Calculated properties

Q: What does HSE06 on r²SCAN+rVV10 geometries give for titanium-doped ZrO₂, monoclinic P21/c polymorph, 6.25% cation-site doping (Zr₃₀Ti₂O₆₄ SQS supercell, one configuration, matched to the polar phase's (001) plane at +3% biaxial strain, own lowest-energy orientation) (remark: not checked against measurements)?
A: The highest occupied level relative to that of the polar Pca2_1 film, aligned at the anions is 0.04 eV and the CBM position referenced to the CBM of the polar Pca21 film, using anion alignment is -0.03 eV.

Q: What does ωB97M(2)//PBE0-D3(BJ) give for the gas-phase reaction ZnH2 + NH3 → ZnH(NH2) + H2 (remark: not checked against measurements)?
A: The heat of reaction at 298 K (ΔH, negative if exothermic) is -13.1 kJ/mol.

Q: What does r²SCAN on HSE06 geometries give for v_Zn–Si_Zn in zincite (ZnO) (charge +2, spin 1, about Cs symmetry, nucleus: Si with 4 O at 1.62 to 1.68 Å, part of the defect, 4.85 Å from the atom with the most spin) (remark: the isotropic part lacks core polarization)?
A: The ²⁹Si a_iso is 0.17 MHz and the anisotropic ²⁹Si hyperfine constant b (A∥ = a + 2b) is -0.08 MHz.

Task: estimate the optB88-vdW//r²SCAN+rVV10 result for the reaction N-H* + HBpin → N-B(pin)* + H2 (HBpin = pinacolborane) on amorphous Si₃N₄ surface with 4.3 NH₂ nm⁻² and 4.3 NH nm⁻² (slab cell with a surface area of 1.16 nm²) (remark: r2SCAN+rVV10 missed its lab check on barriers; its edge-sharing tetrahedra may be unusually reactive; one patch of a glass that a learned potential made; the slab has a lower form).
Answer: transition-state energy relative to the adsorbed state 1.04 eV and ΔE‡ relative to the separated reactants 0.04 eV

Q: What does rev-vdW-DF2 give for the reaction dmap* + O* → CH3N(CH2)CH2CH(CH3)O* + OH* on Ni(111) (dmap: 1-dimethylamino-2-propoxide)?
A: The length of the breaking C-H bond in the transition state is 1.50 angstrom, the length of the forming H-O bond in the transition state is 1.23 angstrom, the magnitude of the imaginary frequency at the transition state in the rigid-slab approximation is 1513 cm-1, the net adsorbate charge at the transition state from Bader analysis is -1.33 e and the ZPE difference between transition state and initial state is -0.21 eV.

Task: estimate the transition-state theory on HSE06-D3(BJ)//r²SCAN+rVV10 (no better than guessing on published processes) result for the initial uptake of bis(ethylcyclopentadienyl)ruthenium after the inhibitor bis(dimethylamino)dimethylsilane (100 Pa; a layer with a one-molecule gap in each cell wherever it stays, which leaves SiOCH with none) on (100) face of Cu₂O with 5.6 bridging OH groups per square nanometer, as a model of natively oxidized copper, against methylated amorphous SiO₂ with 2.8 Si-CH₃ and 1.4 OH groups per square nanometer, as a model of SiOCH (precursor partial pressure 10 Pa) (remark: r2SCAN+rVV10 missed its lab check on sticking probabilities; first steps on ideal surfaces, not a film's selectivity; one patch of a glass that a learned potential made; the slab may have a lower form; this approach missed its lab check on selectivity; uptake on SiOCH may be too high; uptake on oxidised Cu is rough).
Answer: base-10 logarithm of the oxidized-Cu-to-SiOCH uptake rate ratio at 250 °C 10.2 and base-10 logarithm of the oxidized-Cu-to-SiOCH uptake rate ratio at 350 °C 8.0

Q: What does ωB97X-D3(BJ) give for gaseous CF3COMe⁺ (doublet, cation of: 1,1,1-trifluoroacetone)?
A: The d(C-H) is 1.091 angstrom, the C-C bond length (min.) is 1.492 angstrom, the largest bonded C–C distance is 1.897 angstrom, the d(C-O) is 1.153 angstrom, the r_min(C–F bond) is 1.284 angstrom and the longest C–F bond length is 1.296 angstrom.

Q: What does PBEsol give for antipolar orthorhombic (Pbca) ZrO₂ doped with 3.12 cat.% Sr, charge-compensated by oxygen vacancies on 1.56% of the O sites (Zr₃₁SrO₆₃ SQS supercell, one configuration, matched to the polar phase's (111) plane at -1% biaxial strain, own lowest-energy orientation) (remark: not checked against measurements)?
A: The energy relative to the polar o-phase (Pca2_1) film is -14.2 meV per formula unit.

Q: What does r²SCAN+rVV10 give for HfCp2Me2 adsorbed on hydroxylated anatase TiO2(001), with 4.7 terminal OH per nm² (coverage 0.78 per nm², intact) (remark: the real surface's reconstruction is left out)?
A: The Q_Bader(adsorbate), net is 0.04 e and the vacuum level shift ΔE_vac due to adsorption is -0.07 eV.

Task: estimate the LAK on r²SCAN geometries result for an O atom (bonded to 2 In and 1 Ga; 3.93 Å from the defect) at interstitial H (charge +1; as a hydroxyl; nearest metals Ga at 2.4 Å, In at 2.6 Å, Zn at 2.7 Å, Zn at 2.7 Å and Ga at 2.9 Å) in amorphous InGaZnO₄ generated with a cooling rate of 3 K/ps (remark: such values missed their lab check; a learned potential made the glass).
Answer: ¹⁷O NMR quadrupolar coupling parameter C_Q 4.79 MHz

Q: What does rev-vdW-DF2 give for AlF adsorbed on Mo(110) (remark: this method missed its lab check on binding energies)?
A: The Gibbs free energy change on adsorption (harmonic) at 200 °C and 10 Pa is -1.40 eV, the Gibbs free energy change on adsorption (harmonic) at 300 °C and 10 Pa is -1.17 eV and the Gibbs free energy change on adsorption (harmonic) at 400 °C and 10 Pa is -0.95 eV.

Task: estimate the DD-RSH-CAM result for the O_Se defect in 2H-WSe₂.
Answer: only stable charge state 0.00 e

Q: What does r²SCAN+SOC give for K₃Au₅In (Imma, No. 74) (r2SCAN cell and atomic positions, with b > c > a)?
A: The specific Sharvin conductance, (001) plane is 0.159 ×10¹⁵ S/m², the specific Sharvin conductance, (100) plane is 0.231 ×10¹⁵ S/m², the specific Sharvin conductance, (010) plane is 0.150 ×10¹⁵ S/m², the specific Sharvin conductance, (110) plane is 0.228 ×10¹⁵ S/m², the specific Sharvin conductance, (101) plane is 0.207 ×10¹⁵ S/m² and the specific Sharvin conductance, (011) plane is 0.157 ×10¹⁵ S/m².

Q: What does ωB97M(2) with measured sublimation enthalpies give for the reaction Ru(acac)3(g) + 57/2 O3(g) → Ru(s) + 9 CO2(g) + 6 CO(g) + 57/2 O2(g) + 21/2 H2O(g) (acac: acetylacetonate) (remark: the same calculation in ωB97M-V missed its lab check)?
A: The reaction enthalpy at 298 K is -110.26 eV.

Task: estimate the r²SCAN+rVV10 result for one zinc atom on free-standing graphene with a single carbon vacancy whose 3 rim atoms are replaced by nitrogen (at the top of the penetration barrier).
Answer: out-of-plane distance from the centre plane of the sheet 0.04 angstrom, net Bader charge of Zn 1.18 e, Hirshfeld atomic spin moment, Zn 0.00 Bohr magnetons, net spin moment 0 Bohr magnetons, shortest Zn–N distance d_min 1.72 angstrom and sheet distortion energy (E_dist) 1.66 eV

Q: What does a collision-limit estimate on ωB97M(2)//PBE0-D3(BJ) give for the gas-phase reaction CoCp2 → CoCp + Cp (remark: not checked against measurements; far from the other functionals; a ground state's spin is unsure)?
A: The log10 of an upper bound on the high-pressure rate constant in s⁻¹ at 200 °C is -30.2, the log10 of an upper bound on the high-pressure rate constant in s⁻¹ at 300 °C is -21.5 and the log10 of an upper bound on the high-pressure rate constant in s⁻¹ at 400 °C is -15.3.